First-principles data

We ran r²SCAN on an O atom (bonded to 2 In and 2 Zn; 2.71 Å from the defect) at interstitial H (charge -1; as H on metal; nearest metals In at 1.8 Å, In at 2.0 Å, In at 2.9 Å, Zn at 3.0 Å and Zn at 3.0 Å) in amorphous InGaZnO_x (In/Ga/Zn molar ratio 1/1/2) (remark: not checked against measurements; a learned potential made the glass; usually not the lowest form at this charge; includes a lasting rearrangement of the glass; without the cell's charged background, about 0.2 eV higher per unit of positive charge; with the core hole its sign may differ) and found that its initial-state O 1s binding-energy shift (relative to its element's mean in the defect-free film) is -0.55 eV and its initial-state O 1s binding-energy shift (relative to the same atom without the defect) is -0.24 eV.
We ran r²SCAN on an O atom (bonded to 2 In and 1 Zn; 3.75 Å from the defect) at interstitial H (charge -1; as a hydroxyl; nearest metals Ga at 2.5 Å, In at 2.5 Å, Ga at 2.6 Å, Ga at 3.0 Å and Ga at 3.0 Å) in amorphous In-Ga-Zn oxide (In:Ga:Zn = 2:3:1) (remark: not checked against measurements; a learned potential made the glass; it may ionize in a larger cell; metals trap two of the electrons, and in HSE06 such forms are almost never as stable as charge +1; without the cell's charged background, about 0.2 eV higher per unit of positive charge; with the core hole its sign may differ) and found that its initial-state O 1s binding-energy shift (relative to its element's mean in the defect-free film) is -0.69 eV and its initial-state O 1s binding-energy shift (relative to the same atom without the defect) is -0.02 eV.
We ran r²SCAN on an O atom (bonded to 2 In and 1 Ga; 3.18 Å from the defect) at interstitial H (charge -1; as H on metal; nearest metals Ga at 1.7 Å, In at 2.1 Å, In at 2.4 Å, Zn at 2.8 Å and In at 3.0 Å) in amorphous InGaZnO_x (In/Ga/Zn molar ratio 1/2/1) (remark: not checked against measurements; a learned potential made the glass; usually not the lowest form at this charge; includes a lasting rearrangement of the glass; without the cell's charged background, about 0.2 eV higher per unit of positive charge; with the core hole its sign may differ) and found that its initial-state O 1s binding-energy shift (relative to its element's mean in the defect-free film) is -0.26 eV and its initial-state O 1s binding-energy shift (relative to the same atom without the defect) is -0.05 eV.
When an O atom (bonded to 1 In, 1 Ga and 1 Zn; 3.73 Å from the defect) at interstitial H (charge +1; as a hydroxyl; nearest metals Ga at 2.5 Å, Ga at 2.7 Å, In at 2.8 Å, Ga at 3.3 Å and Ga at 3.9 Å) in reduced-density amorphous InGaZnO4 (ρ = 4.75 g cm⁻³) is calculated with r²SCAN (remark: not checked against measurements; a learned potential made the glass; includes a lasting rearrangement of the glass; without the cell's charged background, about 0.2 eV higher per unit of positive charge; with the core hole its sign may differ), the initial-state O 1s binding-energy shift (relative to its element's mean in the defect-free film) is 0.33 eV and the initial-state O 1s binding-energy shift (relative to the same atom without the defect) is -0.13 eV.
We ran r²SCAN on an O atom (bonded to 1 In and 3 Ga; 2.93 Å from the defect) at an O vacancy holding one H (charge -1; as H on metal; the missing O was bonded to 1 In and 2 Ga; nearest metals In at 1.5 Å, Ga at 1.7 Å, Ga at 2.7 Å, Ga at 3.5 Å and In at 3.7 Å) in amorphous indium-gallium oxide (1:1 In:Ga) (remark: not checked against measurements; a learned potential made the glass; metals trap two of the electrons, and in HSE06 such forms are almost never as stable as charge +1; without the cell's charged background, about 0.2 eV higher per unit of positive charge; with the core hole its sign may differ) and found that its initial-state O 1s binding-energy shift (relative to its element's mean in the defect-free film) is 0.12 eV and its initial-state O 1s binding-energy shift (relative to the same atom without the defect) is 0.15 eV.
When an O atom (bonded to 1 In and 2 Ga; 3.56 Å from the defect) at interstitial H (charge -1; as a hydroxyl; nearest metals In at 2.4 Å, In at 2.7 Å, In at 2.7 Å, In at 2.8 Å and In at 3.0 Å) in amorphous indium-gallium oxide (1:2 In:Ga) is calculated with r²SCAN (remark: not checked against measurements; a learned potential made the glass; it may ionize in a larger cell; metals trap two of the electrons, and in HSE06 such forms are almost never as stable as charge +1; includes a lasting rearrangement of the glass; without the cell's charged background, about 0.2 eV higher per unit of positive charge; with the core hole its sign may differ), the initial-state O 1s binding-energy shift (relative to its element's mean in the defect-free film) is 0.57 eV and the initial-state O 1s binding-energy shift (relative to the same atom without the defect) is -0.04 eV.
When an O atom (bonded to 2 In and 1 Zn; to 2 In and 2 Zn without the defect; 1.66 Å from the defect) at interstitial H (charge +1; as a hydroxyl; nearest metals Zn at 2.3 Å, Ga at 2.4 Å, Zn at 2.9 Å, Zn at 3.0 Å and In at 3.0 Å) in amorphous InGaZnO_x (In/Ga/Zn molar ratio 2/1/1) is calculated with r²SCAN (remark: not checked against measurements; a learned potential made the glass; the structure isn't a minimum in HSE06; without the cell's charged background, about 0.2 eV higher per unit of positive charge; with the core hole its sign may differ), the initial-state O 1s binding-energy shift (relative to its element's mean in the defect-free film) is -0.29 eV and the initial-state O 1s binding-energy shift (relative to the same atom without the defect) is 0.16 eV.
We ran r²SCAN on an O atom (bonded to 1 In, 1 Ga and 2 Zn; 2.90 Å from the defect) at an O vacancy holding one H (charge +1; as H on metal; the missing O was bonded to 2 In and 1 Ga; nearest metals Ga at 1.8 Å, In at 2.2 Å, In at 2.4 Å, Ga at 3.4 Å and Zn at 3.5 Å) in amorphous InGaZnO_x (In/Ga/Zn molar ratio 3/1/2) (remark: not checked against measurements; a learned potential made the glass; without the cell's charged background, about 0.2 eV higher per unit of positive charge; with the core hole its sign may differ) and found that its initial-state O 1s binding-energy shift (relative to its element's mean in the defect-free film) is 1.30 eV and its initial-state O 1s binding-energy shift (relative to the same atom without the defect) is 0.35 eV.